First-principles data

At the r2SCAN+rVV10 level, scheelite-type NaBiW₂O₈ (space group I-4) shows a volume per atom of 13.0 Å3/atom.
According to r2SCAN+rVV10, monoclinic BiSbCl₄ (space group P2₁) has a volume per atom of 29.4 Å3/atom.
At the PBEsol level, monoclinic TbScTa₂O₈ (space group C2) shows a volume per atom of 11.5 Å3/atom.
At the r2SCAN+D4 level, LuBi3O4Cl4 (space group Amm2) shows a volume per atom of 18.4 Å3/atom.